Simulation summary

According to HISS+SOC, a 2D form of PoBiBr (space group P3m1) (3-layer stack) (remark: doubtful) has an electron affinity of 4.49 eV. At the r2SCAN level, the (001) surface of IrSbTe (space group P213) (9.6 Å film) shows an electron affinity of 4.63 eV. According to vdW-DF3-opt1, the (11-20) BaBePH surface (space group P3m1) (17.9 Å thick) has an electron affinity of 2.45 eV. According to r2SCAN, the (11-20) ordered Cd0.5Hg0.5O surface (space group R-3m) (3.5 Å thick) has an electron affinity of 4.20 eV. According to HSE12+SOC, the (010) Cd2ZnS2Te surface (space group Imm2) (6.3 Å thick) has an electron affinity of 3.61 eV. According to HSE06, the (010) Sc2Ge2Se5 surface (space group Cm) (5.5 Å thick) has an electron affinity of 3.15 eV. According to r2SCAN+D3(BJ)-ATM, a 2D form of ordered YOBr0.5I0.5 (space group P4mm) (number of layers: 1) has an electron affinity of 2.48 eV. At the LDA level, a 2D form of Ge2SnF8 (space group C2/m) (3-layer stack) shows an electron affinity of 4.06 eV. At the PBEsol level, the (100) Mg2HfO4 surface (space group C2/m) (15.8 Å thick) shows an electron affinity of 2.40 eV. At the HSE06 level, the (11-20) surface of RbCaCl3 (space group R3c) (7.5 Å film) shows an electron affinity of 1.72 eV. At the HISS level, a 2D form of ordered HfS1.6Se0.4 (space group C2/m) (2-layer stack) shows an electron affinity of 4.92 eV. According to HSE06, a slab cut parallel to the (001) plane of NdTeCl (ca. 8 Å thick, outermost tellurium exchanged for sulfur) has an electron affinity of 4.50 eV. At the vdW-DF3-opt1 level, the (100) CdZn2O3 surface (space group I-4m2) (9.9 Å thick) shows an electron affinity of 5.24 eV. At the rVV10 level, a 2D form of Pd2S3 (space group Pmmn) (number of layers: 1) shows an electron affinity of 4.78 eV. According to r2SCAN+D3(BJ)-ATM, the (010) HfTi2GeO8 surface (space group Immm) (9.7 Å thick) has an electron affinity of 5.69 eV. At the PBEsol+D3(BJ) level, the (010) surface of Cd4HgS4Se (space group Imm2) (6.3 Å film) shows an electron affinity of 3.94 eV.